Calculated properties

Ge2SiC (space group Pmm2), +2% [010] uniaxial strain; PBE; lowest optical phonon at the zone centre (negative if imaginary): 128.0 cm⁻¹
AgO4I (space group I-42m), +2% equibiaxial strain in (001); r²SCAN+rVV10; lowest optical phonon at the zone centre (negative if imaginary): 81.40 cm⁻¹
TaW2CN2 (space group P3m1); MACE-MPA-0 (machine-learned potential); lowest optical phonon at the zone centre (negative if imaginary): 78.80 cm⁻¹
alpha-GeTe (space group R3m), -1.6% biaxial strain in the (0001) plane; MACE-MPA-0 (machine-learned potential); lowest optical phonon at the zone centre (negative if imaginary): 120.9 cm⁻¹
Al2AsSb (space group P-4m2), keeping the Ga2AsSb lattice; PET-OMat-S (machine-learned potential); lowest optical phonon at the zone centre (negative if imaginary): 78.42 cm⁻¹
wurtzite SiGe, under uniaxial strain of -3.6% in the [0001] direction, other dimensions fixed; MACE-MPA-0 (machine-learned potential); lowest optical phonon at the zone centre (negative if imaginary): 89.56 cm⁻¹
OsGe (space group P213), on the lattice of OsSi; PBEsol; lowest optical phonon at the zone centre (negative if imaginary): 103.2 cm⁻¹
IrCu (space group Cmmm); MACE-MPA-0 (machine-learned potential); lowest optical phonon at the zone centre (negative if imaginary): -88.88 cm⁻¹
KAu5 (space group P6/mmm); MACE-MPA-0 (machine-learned potential); lowest optical phonon at the zone centre (negative if imaginary): 55.76 cm⁻¹
α-BiB3O6 (space group C2), +1.5% equibiaxial strain in (100); PET-MAD-S 1.6 (machine-learned potential) (remark: doubtful: it relaxed to a cell whose proportions differ from the given one's by over 8%); lowest optical phonon at the zone centre (negative if imaginary): 131.2 cm⁻¹
GaAlSe3 (space group R-3); PBEsol; lowest optical phonon at the zone centre (negative if imaginary): 63.78 cm⁻¹
Ge3Si (space group R3m), +2.4% equibiaxial strain in (11-20); PBE; lowest optical phonon at the zone centre (negative if imaginary): 71.32 cm⁻¹
MnSnNBi (space group P3m1); MACE-MPA-0 (machine-learned potential) (remark: not the ground state; doubtful: it relaxed to a cell whose proportions differ from the given one's by over 8%); lowest optical phonon at the zone centre (negative if imaginary): 42.33 cm⁻¹
trigonal Te, ε_biax = +1.5% in the (10-10) plane, all other strains zero; PBE; lowest optical phonon at the zone centre (negative if imaginary): 77.91 cm⁻¹
TaGaB4 (space group Pmmm); PBE; lowest optical phonon at the zone centre (negative if imaginary): 28.88 cm⁻¹
TiNbC2 (space group P4/mmm); MACE-MPA-0 (machine-learned potential); lowest optical phonon at the zone centre (negative if imaginary): 212.1 cm⁻¹